Calculations on Zn3CuSc3Si2 (space group #189) with PET-OMat-S (machine-learned potential) yield an E_form of -0.57 eV per atom.

With optPBE-vdW, we obtain for Zn3Cu2Rh2 (space group #166) (remark: doubtful: it includes the strain energy of another functional's geometry) an E_form of -0.19 eV per atom.

Calculations on ordered CdPtSi0.75Ge0.25 (space group #6) with r²SCAN yield an E_form of -0.38 eV per atom.

With rVV10, we obtain for a 2D slab of VMoS3Se (space group #8) (1L) an E_form of -0.77 eV per atom.